DFT results

- Sc6CoGa5 (space group Cmmm, #65): DFT-r2SCAN magnetization M 0.10 Bohr magnetons per atom